DFT results

[HSE06] Si on Al's site in a stack of amorphous Al2O3 between W(110) electrodes with 6.2 more O per nm², interface #1, 3.1 Å from the electrode's outermost atomic layer, in amorphous Al2O3, CN = 4 (O), 8.8×10¹³/cm² (remark: one site in one model; only its sign was checked against measurements): shift of the electron barrier (positive if the effective work function rises) = -0.21 eV